r²SCAN predicts that an O atom (bonded to 1 In, 1 Ga and 1 Zn; 3.92 Å from the defect) (the lower in coupling of 2 such) at interstitial H (charge +1; as a hydroxyl; nearest metals Zn at 2.5 Å, Ga at 2.6 Å, Zn at 2.6 Å, In at 2.6 Å and In at 2.8 Å) in amorphous InGaZnO4 of low density (4.75 g/cm³) (remark: such values missed their lab check; a learned potential made the glass) has a quadrupole coupling C_Q of ¹⁷O of 3.97 MHz and a field-gradient asymmetry η of 0.88.